Sc2Ir3Al (Cmmm), (131) surface by r2SCAN => E_surf 2.04 J m-2
AgTeTl(100) surface (Pnma, no. 62) by r²SCAN+rVV10 => E_surf 0.39 J m-2